With GGA-PBEsol, we obtain for SnAgBaNaTe3S [P1, no. 1] (remark: doubtful: the cell and its end members may not have kept one structure) an excess enthalpy over a mechanical mixture of I-4 NaBaAgSnS4 and I-4 NaBaAgSnTe4 of 8.130 meV/atom.